[HSE06 (partly with r2SCAN force constants) + T-matrix] ZnO, Si_{Zn} center, charge state +2 (remark: not checked against measurements; the defect's scattering is probably a little low; a charged defect's resonance can depend on the cell's size): lowest resonant phonon-scattering frequency, sharp or broad, from the scattering phase shifts = 2.8 THz
[HSE06 ΔSCF on r2SCAN+rVV10 geometries] clean β-Si3N4(10-10) surface, C atom (in C5H7O2; bonded to H and 2 C) of reacted acetylacetone (enol) (split into C5H7O2 (on Si) and H (on N)), adsorbed at an areal density of 0.76/nm² (remark: not checked against measurements; other products may be lower; less sure, as electrons probably drifted into a level that the hole pulls down): C 1s binding energy shift relative to C bonded to H and 2 C in gas-phase acetylacetone = 0.87 eV